Calculated properties

r2SCAN+rVV10 run on a bilayer of PtSSe (S-Pt-Se from the bottom) on HfS2 with its upper layer shifted 5/6 of the cell's long diagonal from AbC CaB stacking, sites lettered from the bottom, anions in capitals, strained to a common lattice, AbC AbC is at 1/3 (remark: not checked against measurements) finished: total energy relative to the AbC AbC-stacked bilayer = 60.78 meV per unit cell, vdW gap d_vdW (atomic plane to atomic plane) = 3.377 Å, potential step (top vacuum minus bottom vacuum) = 745.4 mV
r2SCAN+rVV10 run on a bilayer of HfSSe (Se-Hf-S from the bottom) on SnS2 with its upper layer shifted 7/12 of the cell's long diagonal from AbC CaB stacking, sites lettered from the bottom, anions in capitals, strained to a common lattice, AbC AbC is at 1/3 (remark: not checked against measurements) finished: total energy relative to the AbC AbC-stacked bilayer = 17.35 meV per unit cell, vdW gap d_vdW (atomic plane to atomic plane) = 3.213 Å, potential step (top vacuum minus bottom vacuum) = 82.4 mV
rev-vdW-DF2 run on AbC CaB-stacked parallel bilayer of MgCl2 over PtSe2, registry given bottom first, anions in caps, strained to a shared lattice constant a (remark: not checked against measurements; sensitive to the choice of valence shells) finished: total energy relative to the AbC AbC-stacked bilayer = 52.77 meV per unit cell, vdW gap d_vdW (atomic plane to atomic plane) = 3.746 Å
optB86b-vdW run on ZrSSe (Se-Zr-S from the bottom) on ZrS2 bilayer with the top layer displaced halfway from the AbC AbC toward the AbC BcA stacking, registry given bottom first, anions in caps, strained to a shared lattice constant a (remark: not checked against measurements; sensitive to the choice of valence shells) finished: total energy relative to the AbC AbC-stacked bilayer = 29.35 meV per unit cell, vdW gap d_vdW (atomic plane to atomic plane) = 3.121 Å
r2SCAN+rVV10 run on two-layer slab of CdI2-type ZnBr2 stacked parallel as AbC BcA, stacking written from the bottom layer up, anion sites capitalized (remark: not checked against measurements) finished: total energy relative to the AbC AbC-stacked bilayer = 0.79 meV per unit cell
DFT-LDA run on ZrSSe (Se-Zr-S from the bottom) on ZrSe2 bilayer with the top layer displaced halfway from the AbC AbC toward the AbC BcA stacking, registry given bottom first, anions in caps, strained to a shared lattice constant a (remark: not checked against measurements; rough, as the gap is nearly or fully closed) finished: total energy relative to the AbC AbC-stacked bilayer = 45.53 meV per unit cell, vdW gap d_vdW (atomic plane to atomic plane) = 3.006 Å, potential step (top vacuum minus bottom vacuum) = 73.7 mV
DFT-LDA run on parallel bilayer of CdI2-type PbBr2 midway between AbC AbC and AbC BcA stacking, stacking written from the bottom layer up, anion sites capitalized (remark: not checked against measurements) finished: total energy relative to the AbC AbC-stacked bilayer = 22.08 meV per unit cell, vdW gap d_vdW (atomic plane to atomic plane) = 2.980 Å
optB86b-vdW run on bilayer of SnSSe (Se-Sn-S from the bottom) on SnSSe (S-Sn-Se from the bottom) in AbC CaB stacking, stacking written from the bottom layer up, anion sites capitalized (remark: not checked against measurements; sensitive to the choice of valence shells) finished: total energy relative to the AbC AbC-stacked bilayer = 87.07 meV per unit cell, vdW gap d_vdW (atomic plane to atomic plane) = 3.754 Å
HSE06-D3(BJ) on r2SCAN+rVV10 geometries run on bilayer of BiTeI (I-Bi-Te from the bottom) on BiTeI (Te-Bi-I from the bottom) in AbC BcA stacking, stacking written from the bottom layer up, anion sites capitalized (remark: not checked against measurements; sensitive to the layer spacing, which this method didn't relax) finished: total energy relative to the AbC AbC-stacked bilayer = 6.74 meV per unit cell
rev-vdW-DF2 run on bilayer of HfSSe (S-Hf-Se from the bottom) in AbC BcA stacking, stacking written from the bottom layer up, anion sites capitalized (remark: not checked against measurements; sensitive to the choice of valence shells) finished: total energy relative to the AbC AbC-stacked bilayer = 27.57 meV per unit cell, vdW gap d_vdW (atomic plane to atomic plane) = 3.142 Å